Computed values

H at an interstitial site in amorphous In-Ga-Zn oxide (In:Ga:Zn = 2:1:3 at. ratio) (162-atom sample no. 3) was studied in DD-PBE0 + transition-state theory with r²SCAN prefactors (remark: a learned potential made the glass; the activation energy is too high, to judge by measurements), where its activation energy of the defect's diffusivity (charge +1, 100 to 400 °C) equals 1.21 eV and its log10 of the diffusivity's Arrhenius prefactor in cm²/s (charge +1, 100 to 400 °C) equals -1.2.
Within HISS + transition-state theory with r²SCAN prefactors, an O vacancy in amorphous InGaZnO4 (cooled at 270 K/ps) (168-atom sample no. 6) (remark: a learned potential made the glass; not checked against measurements; the highest saddle's energy is only estimated) is found to have an activation energy of the defect's diffusivity (charge +2, 100 to 400 °C) of 1.31 eV and a log10 of the diffusivity's Arrhenius prefactor in cm²/s (charge +2, 100 to 400 °C) of -1.6.